| compound | space group | theory | interband ε2 (3 eV) | interband ε2 (5 eV) |
|---|---|---|---|---|
| Zr5Ni2Pt | I4/mcm | r2SCAN | 15 | 10 |
| CaAgZn3 | I4mm, No. 107 | r2SCAN | 2.9 | 4.1 |